unsupported (101) nanosheet comprising 8 cationic layers of orthorhombic Pca21-Hf₀.₅Zr₀.₅O₂, polar axis c, Hf and Zr in alternate planes, with 1 × (3 O replaced by 2 N) on each face per 37 Å² cell, faces named by its polarization as cut / r²SCAN+rVV10 (remark: not checked against measurements; the film left that phase as it relaxed, and what it became depends on the search) / layer-resolved ECoN, cation layer 1 from the positive (P+) polar surface 4.7 / layer-resolved ECoN, cation layer 2 from the positive (P+) polar surface 6.1 / layer-resolved ECoN, cation layer 3 from the positive (P+) polar surface 6.2 / layer-resolved ECoN, cation layer 4 from the positive (P+) polar surface 5.9 / layer-resolved ECoN, cation layer 5 from the positive (P+) polar surface 5.9 / layer-resolved ECoN, cation layer 6 from the positive (P+) polar surface 6.3
free-standing wurtzite (P6_3mc) ZnO(0001) slab with 10 cation layers, 2×2 cell, with 2 × (F⁻ added on the positive face and H⁺ added on the negative face) per 36 Å² cell / r²SCAN+rVV10 (remark: not checked against measurements) / layer-resolved ECoN, cation layer 1 from the positive (P+) polar surface 4.3 / layer-resolved ECoN, cation layer 2 from the positive (P+) polar surface 4.0 / layer-resolved ECoN, cation layer 3 from the positive (P+) polar surface 4.0 / layer-resolved ECoN, cation layer 4 from the positive (P+) polar surface 4.0 / layer-resolved ECoN, cation layer 5 from the positive (P+) polar surface 4.0 / layer-resolved ECoN, cation layer 6 from the positive (P+) polar surface 4.0
unsupported ultrathin film of rutile-phase GeO₂ (P42/mnm) consisting of 6 cation planes parallel to (100), 2×2 cell, with 3 HF taken up on each face per 51 Å² cell / r²SCAN+rVV10 (remark: not checked against measurements; sensitive to the arrangement of H) / effective coordination number in cation layer 1, counted from the surface with the higher vacuum level 5.6 / effective coordination number in cation layer 2, counted from the surface with the higher vacuum level 6.0 / effective coordination number in cation layer 3, counted from the surface with the higher vacuum level 6.0 / effective coordination number in cation layer 4, counted from the surface with the higher vacuum level 6.0 / effective coordination number in cation layer 5, counted from the surface with the higher vacuum level 6.0 / effective coordination number in cation layer 6, counted from the surface with the higher vacuum level 5.6
t-HfO₂ (001) slab in vacuum (P42/nmc, 6 cation layers), indexed on a 3.6 × 3.6 × 5.2 Å cell, with 4 H2O taken up on each face per 25 Å² cell / r²SCAN+rVV10 (remark: not checked against measurements; it may have no barrier to the lower form; only metastable) / effective co-ordination number of cation layer 1, counting inwards from each face and averaging the two 6.7 / effective co-ordination number of cation layer 2, counting inwards from each face and averaging the two 6.8 / effective co-ordination number of cation layer 3, counting inwards from each face and averaging the two 6.8
a free-standing (0001) film of 6 cation layers cut from wurtzite (P63mc) GaN, 2×2 cell, with 3 × (OH⁻ added on the positive face and H⁺ added on the negative face) per 35 Å² cell / r²SCAN+rVV10 (remark: not checked against measurements) / layer-resolved ECoN, cation layer 1 from the positive (P+) polar surface 4.5